Calculated properties

* Mg3ZnCl8 in #5: GGA-PBEsol transverse speed of sound in a polycrystal 1.135 km/s, elastic Debye temperature 121.7 K